Relaxed structures from a DFT study of these cases:
- an N vacancy with added 2 H near the interface of Al2O3 on GaN(0001)
- an N vacancy near the interface of Al2O3 on GaN(0001)

They can include metastable forms and reference structures, such as a clean host or a free molecule. Learned potentials proposed many of the starting structures, and made any amorphous part.

A periodic cell (Al52Ga75H6N74O79, charge +5), relaxed in r2SCAN:
286
Lattice="11.4785 0 0 -0.4415 11.47 0 -0.3313 -0.3754 23.6772" pbc="T T T"
N 7.845 5.499 0.043
N 0.79 10.094 0.039
N 8.727 2.459 0.102
N 2.522 4.01 0.087
N 10.944 4.792 0.144
N 6.534 0.174 0.225
N 0.332 1.686 0.172
N 4.745 6.266 0.163
N 6.955 8.558 0.152
N 3.899 9.369 0.178
N 1.676 7.061 0.27
N 10.03 7.839 0.301
N 9.149 10.897 0.287
Ga 5.156 1.482 0.64
Ga 7.348 3.734 0.642
Ga 2.154 2.186 0.656
Ga 10.464 2.995 0.72
Ga 4.321 4.468 0.711
Ga 6.548 6.758 0.744
Ga 2.542 10.628 0.716
Ga 8.292 0.735 0.829
Ga 1.221 5.241 0.78
Ga 9.555 6.014 0.771
Ga 3.487 7.582 0.777
Ga 0.329 8.37 0.796
Ga 5.663 9.832 0.797
Ga 10.96 11.339 0.773
Ga 8.67 9.097 0.864
N 5.186 1.436 2.658
N 2.111 2.179 2.655
N 10.499 2.945 2.696
N 7.405 3.719 2.674
N 4.331 4.486 2.703
N 6.528 6.789 2.727
N 3.452 7.568 2.738
N 2.542 10.617 2.704
N 10.952 11.376 2.735
N 8.288 0.688 2.775
N 1.234 5.258 2.803
N 9.597 6.021 2.752
N 0.346 8.346 2.753
N 8.721 9.096 2.802
N 5.651 9.855 2.754
Ga 6.51 0.181 3.332
Ga 3.441 0.922 3.306
Ga 0.354 1.687 3.324
Ga 8.727 2.47 3.338
Ga 5.656 3.197 3.293
Ga 2.596 3.926 3.253
Ga 10.894 4.718 3.267
Ga 7.819 5.49 3.306
Ga 4.768 6.274 3.311
Ga 1.687 7.101 3.29
Ga 10.054 7.818 3.333
Ga 3.879 9.365 3.332
Ga 6.957 8.57 3.367
Ga 0.796 10.127 3.368
Ga 9.181 10.884 3.367
N 6.527 0.172 5.304
N 3.431 0.925 5.3
N 0.357 1.687 5.318
N 8.763 2.456 5.331
N 5.663 3.206 5.29
N 2.58 3.944 5.303
N 10.927 4.715 5.308
N 7.835 5.497 5.306
N 4.764 6.282 5.299
N 1.67 7.061 5.317
N 10.069 7.798 5.319
N 6.978 8.575 5.334
N 3.874 9.346 5.312
N 0.787 10.105 5.34
N 9.198 10.868 5.341
Ga 1.243 5.243 5.402
Ga 9.588 6.014 5.791
Ga 8.297 0.66 5.919
Ga 5.198 1.427 5.909
Ga 2.107 2.168 5.931
Ga 7.425 3.711 5.905
Ga 4.355 4.492 5.859
Ga 6.534 6.797 5.896
Ga 3.449 7.561 5.888
Ga 0.338 8.334 5.928
Ga 8.749 9.083 5.937
Ga 5.65 9.861 5.906
Ga 2.553 10.616 5.932
Ga 11.392 -0.089 5.97
Ga 10.523 2.931 5.958
H 10.92 6.196 7.497
N 4.376 4.512 7.835
N 9.958 6.046 7.837
N 8.302 0.629 7.89
N 5.186 1.429 7.884
N 2.096 2.18 7.945
N 7.48 3.72 7.899
N 6.555 6.813 7.871
N 3.441 7.552 7.867
N 0.342 8.317 7.919
N 8.779 9.066 7.911
N 5.662 9.861 7.869
N 2.541 10.6 7.91
N -0.071 -0.086 7.957
N 10.555 2.89 7.971
Ga 6.531 0.169 8.534
Ga 5.702 3.171 8.495
Ga 4.773 6.307 8.489
Ga 6.997 8.622 8.515
Ga 3.927 9.382 8.496
Ga 3.457 0.869 8.578
Ga 8.734 2.346 8.565
Ga 2.886 3.718 8.591
Ga 7.6 5.464 8.636
Ga 0.784 10.13 8.604
Ga 9.196 10.855 8.571
Ga 0.387 1.621 8.73
Ga 1.781 7.448 8.713
Ga 10.069 7.868 8.662
Ga 10.484 4.519 8.842
N 5.654 3.232 10.419
N 2.657 4.186 10.418
N 4.828 6.314 10.402
N 6.988 8.661 10.44
N 3.895 9.305 10.427
N 6.518 0.23 10.468
N 3.449 0.848 10.522
N 8.796 2.419 10.497
N 7.834 5.516 10.525
N 9.2 10.84 10.511
N 1.701 7.057 10.558
N 10.066 7.731 10.575
N 0.8 9.977 10.565
N 0.394 1.534 10.747
N 10.853 4.69 10.653
H 2.37 3.301 10.823
Ga 1.179 5.284 11.038
Ga 7.433 3.667 11.085
Ga 4.5 4.585 11.119
Ga 6.529 6.903 11.121
Ga 3.545 7.555 11.114
Ga 8.74 9.09 11.141
Ga 5.646 9.926 11.086
Ga 2.585 10.468 11.147
Ga 8.286 0.625 11.208
Ga 5.199 1.475 11.165
Ga 10.511 2.818 11.3
Ga 0.309 8.245 11.336
Ga -0.58 11.151 11.341
Ga 9.514 6.043 11.388
Ga 2.1 1.447 11.705
H 8.322 0.555 12.735
O 1.102 5.057 12.834
O 4.853 1.818 12.937
O 7.314 3.337 12.874
O 4.798 4.759 12.938
O 3.86 7.525 12.893
O 6.548 7.455 12.854
O 9.051 8.956 12.942
O 5.2 10.098 12.85
O 2.414 11.079 12.942
O 1.897 2.525 13.123
O -0.285 10.68 13.122
O 10.397 3.006 13.159
O 8.986 6.142 13.165
O 0.224 7.831 13.172
Al 8.093 7.704 13.744
Al 5.599 3.24 13.79
Al 0.48 3.667 13.883
Al 4.071 6.091 13.933
Al 5.227 8.509 13.854
Al 8.68 2.925 13.977
Al 0.872 6.4 14.003
Al 4.081 11.135 13.958
Al 10.518 9.189 14.158
Al 1.073 11.111 14.387
Al 2.806 2.409 14.692
O 8.66 1.331 14.76
O -0.265 5.231 14.838
O 2.475 6.16 14.752
O 6.917 8.714 14.869
O 4.146 9.563 14.937
O 4.15 3.558 15.005
Al 9.338 5.779 14.974
O 5.572 0.539 15.071
O 3.096 0.679 15.138
O 5.059 6.958 15.068
O 9.617 7.665 15.101
O 0.423 0.79 15.235
O 6.712 3 15.221
O 8.976 4.072 15.215
O 0.675 9.57 15.231
O 9.417 10.278 15.247
Al 10.139 0.531 15.429
O 1.343 3.161 15.409
O 7.51 6.01 15.635
Al 7.064 1.204 15.664
Al 7.929 9.702 15.988
Al 6.48 7.384 16.157
Al 7.45 4.282 16.311
Al 2.476 6.536 16.494
Al 4.567 0.865 16.572
Al 4.062 9.237 16.646
O 7.271 11.162 16.628
Al 0.589 2.039 16.717
Al 4.336 3.978 16.75
Al -0.125 5.168 16.674
O 0.748 6.681 16.732
O 2.633 8.244 16.826
O 10.3 1.55 16.853
O 9.742 5.876 16.945
Al 0.946 8.967 16.892
Al 9.568 7.648 17.086
O 7.927 8.307 17.089
O 3.771 2.369 17.243
O 6.167 1.515 17.266
O 5.907 4.565 17.356
O 3.188 5.213 17.399
O 5.309 8.126 17.35
O 10.719 8.933 17.441
O 0.06 3.661 17.537
O 3.994 10.796 17.495
O 8.492 3.883 17.782
O 1.521 1.426 18.137
Al 9.504 2.505 18.08
Al 7.134 0.423 18.158
O 1.524 9.829 18.449
Al 9.037 5.398 18.733
O 8.483 1.24 18.822
Al 3.243 2.323 18.952
O 9.656 7.226 19.007
Al 5.052 7.712 19.064
Al 10.277 9.378 19.119
Al 1.542 -0.029 19.192
Al 5.864 4.664 19.204
O 5.903 10.819 19.291
O -0.629 11.076 19.292
Al 0.3 3.522 19.415
O 2.123 3.699 19.383
Al 2.902 5.346 19.386
O 4.618 6.039 19.404
O 1.627 6.659 19.406
O 8.681 10.162 19.373
Al 4.097 10.67 19.401
O 10.564 2.245 19.503
O 10.679 4.995 19.477
O 3.728 8.837 19.459
O 3.381 0.611 19.605
O 4.776 3.284 19.634
Al 9.873 0.546 19.706
O 7.505 5.228 19.714
Al 1.924 8.461 19.653
Al -0.23 6.701 19.847
O 6.49 8.108 19.933
Al 7.115 9.699 19.873
O 0.084 8.527 20.084
O 1.574 -0.287 21.133
O 6.715 2.092 21.328
O 0.518 3.65 21.332
O 3.014 5.175 21.308
O 3.97 10.639 21.342
O 9.334 0.654 21.433
Al 5.219 2.94 21.513
O 5.779 4.771 21.518
O 2.017 8.635 21.478
O 3.396 2.301 21.56
O 8.946 3.873 21.59
Al 7.58 5.138 21.633
O 10.775 6.343 21.586
O 7.237 9.764 21.646
Al 3.151 0.468 21.663
O 8.006 6.923 21.735
O 4.825 7.649 21.748
Al 2.225 3.661 21.847
O 10.019 9.278 21.761
Al 0.463 9.596 21.76
Al 8.331 2.143 21.88
Al 10.588 4.541 21.918
Al 6.621 8.077 21.875
Al 4.466 5.909 21.968
Al 3.651 9.007 21.985
Al 9.606 7.546 22.144
Al 8.756 10.493 22.138
H -0.023 1.28 22.827
H 6.241 -0.232 22.88
H 1.338 6.699 22.924
N 3.087 0.512 23.647
N 5.259 2.861 23.648

A periodic cell (Al52Ga75H6N74O79, charge +5), relaxed in r2SCAN:
286
Lattice="11.4785 0 0 -0.4415 11.47 0 -0.3313 -0.3754 23.6772" pbc="T T T"
N 7.851 5.494 0.046
N 0.794 10.09 0.041
N 8.733 2.455 0.106
N 2.526 4.004 0.084
N 10.95 4.786 0.146
N 6.539 0.171 0.224
N 0.335 1.683 0.173
N 4.749 6.263 0.164
N 6.96 8.553 0.151
N 3.905 9.364 0.183
N 1.681 7.059 0.272
N 10.037 7.836 0.297
N 9.153 10.893 0.284
Ga 5.16 1.478 0.643
Ga 7.353 3.732 0.646
Ga 2.157 2.182 0.656
Ga 10.469 2.993 0.727
Ga 4.324 4.464 0.71
Ga 6.552 6.755 0.746
Ga 2.546 10.624 0.718
Ga 8.296 0.73 0.83
Ga 1.227 5.238 0.779
Ga 9.561 6.013 0.771
Ga 3.492 7.577 0.783
Ga 0.333 8.366 0.8
Ga 5.67 9.83 0.799
Ga 10.963 11.337 0.774
Ga 8.676 9.094 0.863
N 5.19 1.442 2.658
N 2.112 2.184 2.653
N 10.5 2.955 2.702
N 7.405 3.727 2.675
N 4.332 4.491 2.698
N 6.531 6.797 2.729
N 3.455 7.573 2.744
N 2.544 10.622 2.703
N 10.953 11.381 2.736
N 8.291 0.692 2.774
N 1.236 5.267 2.802
N 9.6 6.031 2.753
N 0.349 8.351 2.758
N 8.723 9.101 2.802
N 5.658 9.86 2.753
Ga 6.513 0.187 3.334
Ga 3.444 0.929 3.304
Ga 0.356 1.694 3.323
Ga 8.725 2.476 3.335
Ga 5.655 3.205 3.296
Ga 2.598 3.933 3.253
Ga 10.897 4.731 3.268
Ga 7.822 5.499 3.306
Ga 4.773 6.275 3.312
Ga 1.69 7.106 3.294
Ga 10.055 7.827 3.337
Ga 3.885 9.374 3.329
Ga 6.961 8.578 3.375
Ga 0.799 10.134 3.368
Ga 9.181 10.889 3.37
N 6.527 0.187 5.304
N 3.433 0.94 5.292
N 0.353 1.704 5.315
N 8.753 2.472 5.323
N 5.657 3.224 5.29
N 2.578 3.959 5.29
N 10.924 4.746 5.312
N 7.837 5.517 5.306
N 4.77 6.288 5.298
N 1.677 7.077 5.333
N 10.07 7.819 5.328
N 6.982 8.593 5.345
N 3.881 9.366 5.304
N 0.789 10.121 5.34
N 9.193 10.881 5.346
Ga 1.245 5.258 5.41
Ga 9.583 6.04 5.797
Ga 8.293 0.677 5.922
Ga 5.197 1.444 5.91
Ga 2.111 2.185 5.925
Ga 10.512 2.957 5.936
Ga 7.419 3.731 5.901
Ga 4.344 4.503 5.873
Ga 6.534 6.812 5.904
Ga 3.471 7.582 5.873
Ga 0.339 8.354 5.929
Ga 5.651 9.879 5.918
Ga 2.558 10.633 5.928
Ga 11.389 -0.074 5.965
Ga 8.752 9.101 5.96
H 10.874 6.278 7.51
N 4.348 4.524 7.848
N 3.493 7.585 7.846
N -0.079 -0.07 7.949
N 8.293 0.658 7.895
N 5.188 1.455 7.88
N 2.096 2.192 7.917
N 10.528 2.944 7.933
N 7.472 3.759 7.888
N 9.927 6.108 7.88
N 6.56 6.836 7.878
N 0.356 8.336 7.934
N 8.788 9.091 7.942
N 5.663 9.888 7.884
N 2.547 10.618 7.901
Ga 6.521 0.199 8.548
Ga 8.717 2.387 8.547
Ga 5.699 3.202 8.493
Ga 4.784 6.309 8.495
Ga 6.996 8.645 8.527
Ga 3.926 9.415 8.524
Ga 3.461 0.883 8.575
Ga 0.358 1.673 8.646
Ga 7.64 5.503 8.626
Ga 1.823 7.432 8.606
Ga 0.799 10.159 8.607
Ga 9.188 10.891 8.58
Ga 2.882 3.704 8.658
Ga 10.097 7.933 8.739
Ga 10.491 4.56 8.83
N 5.666 3.268 10.409
N 4.816 6.316 10.408
N 1.821 6.867 10.426
N 6.486 0.254 10.491
N 3.42 0.917 10.521
N 8.757 2.464 10.475
N 2.651 3.935 10.508
N 7.878 5.566 10.521
N 6.96 8.685 10.457
N 3.84 9.365 10.457
N 9.197 10.905 10.533
N 0.355 1.689 10.633
N 10.857 4.745 10.641
N 0.802 10.077 10.555
H 1.005 7.401 10.717
N 10.1 7.848 10.667
Ga 1.246 5.105 11.031
Ga 7.42 3.725 11.081
Ga 4.443 4.563 11.116
Ga 6.53 6.897 11.112
Ga 3.577 7.599 11.127
Ga 5.61 9.947 11.098
Ga -0.099 -0.101 11.242
Ga 8.254 0.685 11.202
Ga 5.168 1.525 11.174
Ga 8.672 9.168 11.186
Ga 2.549 10.612 11.219
Ga 2.157 2.16 11.261
Ga 10.453 2.894 11.264
Ga 9.563 6.108 11.409
Ga -0.054 8.821 11.785
H 8.3 0.613 12.729
O 1.091 5.017 12.834
O 4.764 1.951 12.915
O 7.312 3.361 12.866
O 4.808 4.78 12.924
O 6.573 7.393 12.858
O 3.866 7.501 12.907
O 5.281 10.016 12.89
O 1.843 2.462 13.04
O 9.058 8.916 12.98
O -0.259 10.431 12.963
O 10.373 2.987 13.132
O 2.511 10.788 13.079
O 9.026 6.115 13.192
O 0.208 7.785 13.292
Al 5.599 3.284 13.777
Al 8.102 7.64 13.762
Al 0.498 3.574 13.854
Al 4.061 6.056 13.94
Al 5.282 8.416 13.868
Al 8.664 2.901 13.966
Al 0.873 6.326 14.02
Al 4.11 10.929 13.996
Al 10.493 9.115 14.338
Al 1.148 11.058 14.369
Al 2.859 2.35 14.528
O 8.637 1.299 14.752
O 2.475 6.128 14.765
O -0.253 5.171 14.863
O 6.942 8.633 14.887
O 5.524 0.514 15.015
O 0.381 0.732 15.043
O 4.141 3.553 14.989
Al 9.358 5.725 15.003
O 4.237 9.447 15.001
O 5.083 6.874 15.076
O 3.058 0.656 15.169
O 6.706 2.972 15.201
O 8.98 4.02 15.225
O 9.617 7.629 15.156
O 0.648 9.565 15.274
O 9.398 10.254 15.281
Al 10.132 0.514 15.386
O 1.396 3.076 15.353
Al 7.023 1.161 15.624
O 7.532 5.963 15.65
Al 7.91 9.649 16.012
Al 6.483 7.315 16.181
Al 7.449 4.231 16.313
Al 4.518 0.843 16.541
Al 2.48 6.513 16.502
O 7.21 11.106 16.595
Al 0.65 2.013 16.663
Al 4.318 3.95 16.733
Al -0.106 5.143 16.69
O 0.75 6.67 16.74
Al 4.082 9.187 16.705
O 10.363 1.528 16.796
O 2.635 8.218 16.84
Al 0.944 8.921 16.92
O 9.754 5.828 16.962
Al 9.555 7.597 17.144
O 7.918 8.264 17.124
O 6.147 1.48 17.223
O 3.784 2.353 17.264
O 5.901 4.532 17.349
O 3.184 5.19 17.411
O 5.314 8.056 17.376
O 0.114 3.627 17.517
O 10.71 8.891 17.462
O 3.991 10.774 17.494
O 8.499 3.83 17.782
Al 9.533 2.455 18.028
Al 7.116 0.395 18.122
O 1.528 1.367 18.091
O 1.522 9.795 18.463
O 8.504 1.182 18.746
Al 9.047 5.336 18.742
Al 3.289 2.306 18.97
O 9.651 7.17 19.023
Al 5.059 7.677 19.095
Al 10.289 9.366 19.137
Al 1.549 -0.049 19.182
Al 5.871 4.632 19.194
O 5.906 10.805 19.285
O -0.623 11.057 19.301
Al 0.314 3.48 19.402
O 2.139 3.657 19.396
Al 2.906 5.316 19.389
O 4.625 6.003 19.418
O 1.632 6.632 19.412
O 8.688 10.134 19.378
Al 4.1 10.652 19.403
O 10.565 2.215 19.472
O 10.702 4.955 19.466
O 3.734 8.815 19.452
O 3.383 0.592 19.608
Al 9.869 0.522 19.693
O 4.801 3.255 19.65
O 7.509 5.192 19.712
Al 1.928 8.433 19.665
Al -0.226 6.666 19.85
O 6.499 8.094 19.945
Al 7.117 9.688 19.875
O 0.084 8.493 20.091
O 1.58 -0.304 21.134
O 6.724 2.072 21.334
O 0.519 3.613 21.33
O 3.016 5.155 21.31
O 3.975 10.621 21.341
O 9.331 0.643 21.419
Al 5.232 2.926 21.53
O 5.786 4.756 21.535
O 2.022 8.619 21.485
O 3.406 2.283 21.562
O 8.952 3.859 21.59
Al 7.584 5.125 21.637
O 10.775 6.315 21.584
O 7.239 9.757 21.647
Al 3.155 0.452 21.664
O 8.011 6.91 21.735
O 4.826 7.636 21.743
Al 2.228 3.639 21.843
O 10.024 9.267 21.758
Al 0.469 9.584 21.766
Al 8.338 2.132 21.886
Al 10.596 4.516 21.921
Al 6.627 8.067 21.878
Al 4.469 5.893 21.968
Al 3.656 8.994 21.994
Al 9.613 7.531 22.139
Al 8.76 10.484 22.134
H -0.022 1.28 22.828
H 6.246 -0.234 22.879
H 1.345 6.7 22.926
N 3.092 0.506 23.648
N 5.265 2.856 23.65

A periodic cell (Al52Ga75H6N74O79, charge +3), relaxed in HSE06:
286
Lattice="11.4785 0 0 -0.4415 11.47 0 -0.3313 -0.3754 23.6772" pbc="T T T"
N 7.855 5.498 0.04
N 0.794 10.091 0.041
N 8.738 2.457 0.112
N 2.525 4.007 0.084
N 10.953 4.787 0.139
N 6.54 0.174 0.233
N 0.336 1.687 0.189
N 4.75 6.267 0.164
N 6.961 8.558 0.152
N 3.904 9.368 0.179
N 1.68 7.062 0.269
N 10.04 7.835 0.293
N 9.156 10.893 0.285
Ga 5.16 1.482 0.655
Ga 2.159 2.188 0.675
Ga 10.472 3.001 0.748
Ga 7.354 3.737 0.656
Ga 4.321 4.47 0.724
Ga 2.546 10.627 0.727
Ga 8.299 0.731 0.841
Ga 1.225 5.242 0.792
Ga 9.566 6.01 0.781
Ga 6.557 6.755 0.753
Ga 3.488 7.581 0.791
Ga 0.334 8.365 0.814
Ga 5.668 9.831 0.809
Ga 10.965 11.338 0.787
Ga 8.681 9.09 0.872
N 5.186 1.441 2.661
N 2.114 2.19 2.664
N 10.503 2.961 2.715
N 7.406 3.728 2.673
N 4.326 4.492 2.703
N 9.607 6.021 2.747
N 6.538 6.791 2.725
N 3.45 7.572 2.741
N 2.542 10.622 2.707
N 10.956 11.377 2.741
N 8.291 0.691 2.778
N 1.233 5.263 2.781
N 0.349 8.342 2.762
N 8.728 9.094 2.804
N 5.652 9.858 2.757
Ga 6.511 0.186 3.348
Ga 3.44 0.93 3.323
Ga 0.356 1.693 3.34
Ga 5.656 3.208 3.305
Ga 2.584 3.947 3.284
Ga 10.907 4.737 3.317
Ga 7.836 5.498 3.339
Ga 4.774 6.281 3.321
Ga 1.687 7.087 3.319
Ga 3.878 9.368 3.349
Ga 8.726 2.479 3.354
Ga 10.055 7.807 3.366
Ga 6.961 8.573 3.381
Ga 0.798 10.122 3.386
Ga 9.182 10.885 3.381
N 6.521 0.184 5.31
N 3.425 0.936 5.304
N 0.355 1.691 5.32
N 8.754 2.467 5.329
N 5.66 3.216 5.282
N 2.575 3.963 5.305
N 10.936 4.735 5.336
N 7.859 5.511 5.308
N 4.772 6.299 5.288
N 1.678 7.061 5.321
N 10.069 7.798 5.335
N 6.976 8.59 5.334
N 3.87 9.359 5.317
N 0.787 10.101 5.348
N 9.193 10.878 5.344
Ga 1.242 5.257 5.548
Ga 8.291 0.673 5.937
Ga 5.191 1.444 5.929
Ga 7.419 3.732 5.932
Ga 4.363 4.511 5.868
Ga 9.61 6.026 5.939
Ga 6.547 6.802 5.916
Ga 3.457 7.571 5.913
Ga 5.645 9.871 5.928
Ga 11.392 -0.089 5.979
Ga 2.105 2.184 5.952
Ga 10.515 2.942 5.964
Ga 0.338 8.323 5.958
Ga 8.75 9.089 5.952
Ga 2.548 10.627 5.955
N 4.353 4.54 7.818
N 8.293 0.651 7.901
N 5.163 1.452 7.894
N 2.087 2.249 7.949
N 7.429 3.734 7.898
N 9.618 6.013 7.911
N 6.556 6.825 7.871
N 3.438 7.57 7.878
N 0.348 8.283 7.928
N 8.782 9.075 7.912
N 5.642 9.88 7.883
N 2.526 10.634 7.923
N -0.069 -0.091 7.954
N 10.536 2.931 7.954
H 1.428 5.267 8.062
Ga 2.665 3.994 8.444
Ga 6.508 0.195 8.537
Ga 8.71 2.406 8.539
Ga 5.651 3.225 8.486
Ga 4.801 6.319 8.47
Ga 6.988 8.626 8.501
Ga 3.891 9.386 8.51
Ga 3.418 0.936 8.574
Ga 7.805 5.532 8.554
Ga 1.744 7.238 8.642
Ga 10.061 7.784 8.597
Ga 0.783 10.092 8.606
Ga 9.19 10.863 8.564
Ga 0.365 1.652 8.665
Ga 10.602 4.645 8.712
N 5.629 3.248 10.413
N 2.682 4.2 10.378
N 4.824 6.347 10.388
N 6.985 8.674 10.431
N 3.87 9.338 10.445
N 6.479 0.245 10.48
N 3.395 0.883 10.544
N 8.755 2.438 10.473
N 7.817 5.525 10.516
N 1.701 7.019 10.549
N 10.067 7.727 10.542
N 9.184 10.85 10.508
H 2.616 3.215 10.586
N 10.869 4.707 10.585
N 0.793 9.98 10.572
N 0.317 1.556 10.683
Ga 1.194 5.232 11.034
Ga 7.402 3.703 11.052
Ga 4.49 4.617 11.081
Ga 6.538 6.897 11.079
Ga 3.525 7.569 11.09
Ga 8.75 9.082 11.102
Ga 5.635 9.926 11.072
Ga 8.265 0.652 11.175
Ga 5.165 1.51 11.168
Ga 10.464 2.873 11.225
Ga 2.558 10.497 11.19
Ga 9.505 6.031 11.329
Ga 0.317 8.214 11.286
Ga -0.59 11.152 11.317
Ga 1.995 1.603 11.555
H 8.317 0.603 12.71
O 1.1 5.019 12.839
O 6.576 7.428 12.831
O 4.811 1.887 12.928
O 7.303 3.35 12.857
O 4.77 4.766 12.924
O 3.877 7.513 12.877
O 9.077 8.946 12.917
O 5.259 10.04 12.862
O 2.494 10.912 13.034
O 1.846 2.464 13.109
O 10.383 3.007 13.113
O -0.263 10.684 13.105
O 9.016 6.135 13.15
O 0.233 7.819 13.154
Al 8.124 7.686 13.697
Al 5.593 3.266 13.761
Al 5.272 8.441 13.824
Al 8.674 2.91 13.933
Al 0.466 3.633 13.862
Al 4.056 6.086 13.918
Al 0.859 6.375 13.973
Al 4.113 10.99 13.96
Al 10.545 9.176 14.117
Al 1.102 11.095 14.357
Al 2.821 2.384 14.636
O 8.661 1.322 14.745
O 2.459 6.173 14.748
O -0.271 5.211 14.831
Al 9.332 5.755 14.949
O 6.952 8.662 14.852
O 5.553 0.499 15.029
O 4.137 3.554 15.004
O 4.21 9.477 14.961
O 5.082 6.91 15.05
O 9.634 7.641 15.097
O 3.079 0.685 15.18
O 0.428 0.766 15.214
O 6.696 2.979 15.205
O 8.972 4.043 15.191
O 0.685 9.568 15.229
O 9.434 10.256 15.221
Al 10.144 0.509 15.395
O 1.348 3.136 15.387
Al 7.047 1.174 15.615
O 7.519 5.97 15.651
Al 7.955 9.662 15.955
Al 6.497 7.351 16.134
Al 7.457 4.244 16.299
Al 4.542 0.838 16.532
Al 2.454 6.505 16.496
O 7.27 11.119 16.578
Al 0.606 1.995 16.684
Al 4.342 3.954 16.742
Al -0.142 5.114 16.657
Al 4.071 9.185 16.659
O 10.315 1.498 16.836
O 0.748 6.594 16.788
O 2.613 8.22 16.832
O 9.737 5.844 16.94
Al 0.956 9.005 16.89
Al 9.59 7.621 17.059
O 7.949 8.286 17.077
O 6.165 1.462 17.22
O 3.795 2.351 17.263
O 5.321 8.075 17.349
O 5.916 4.523 17.362
O 3.21 5.203 17.4
O 10.737 8.909 17.441
O 0.031 3.604 17.519
O 3.993 10.764 17.477
O 8.505 3.848 17.772
Al 9.535 2.476 18.048
Al 7.147 0.381 18.104
O 1.515 1.406 18.135
O 1.531 9.828 18.458
Al 9.051 5.37 18.715
O 8.495 1.201 18.775
Al 3.267 2.314 18.961
O 9.673 7.202 18.993
Al 5.061 7.692 19.067
Al 10.282 9.349 19.118
Al 1.541 -0.035 19.2
Al 5.877 4.644 19.202
O 5.91 10.803 19.265
O -0.629 11.051 19.304
Al 0.305 3.491 19.399
O 2.129 3.683 19.368
Al 2.917 5.327 19.381
O 4.633 6.021 19.407
O 1.647 6.646 19.426
O 3.735 8.821 19.439
O 8.686 10.136 19.374
Al 4.097 10.655 19.379
O 10.56 2.22 19.498
O 10.698 4.973 19.452
O 3.386 0.599 19.6
Al 9.865 0.523 19.695
O 4.787 3.276 19.653
O 7.521 5.204 19.709
Al 1.929 8.447 19.651
Al -0.219 6.677 19.829
O 6.488 8.107 19.94
Al 7.116 9.693 19.876
O 0.092 8.505 20.081
O 1.58 -0.293 21.134
O 6.727 2.102 21.343
O 0.528 3.638 21.321
O 3.033 5.151 21.304
O 3.972 10.625 21.328
O 9.323 0.641 21.422
Al 5.229 2.943 21.535
O 5.792 4.771 21.523
O 2.024 8.638 21.472
O 3.4 2.288 21.555
O 8.957 3.864 21.593
Al 7.592 5.13 21.641
O 10.77 6.323 21.567
O 7.243 9.757 21.644
Al 3.158 0.456 21.667
O 8.011 6.919 21.73
O 4.825 7.643 21.746
O 10.028 9.268 21.755
Al 0.471 9.591 21.765
Al 8.338 2.14 21.897
Al 2.232 3.649 21.853
Al 10.599 4.527 21.922
Al 6.625 8.071 21.884
Al 4.474 5.9 21.974
Al 3.654 9.002 21.992
Al 9.615 7.533 22.14
Al 8.764 10.482 22.138
H -0.022 1.286 22.847
H 6.248 -0.233 22.89
H 1.34 6.705 22.927
N 3.092 0.511 23.65
N 5.261 2.863 23.653
